Simulation summary

Pd5PtAu2 (space group Pbam) was studied in DFT-r2SCAN, where its DOS at EF with SOC equals 1.13 per eV per atom.
TaNb6Ir (space group Cmmm) was studied in DFT-r2SCAN, where its ε2^inter(0.5 eV) equals 99, its ε2^inter(0.75 eV) equals 68, its ε2^inter(1 eV) equals 59, its ε2^inter(1.25 eV) equals 49, its ε2^inter(1.5 eV) equals 38 and its ε2^inter(2 eV) equals 28.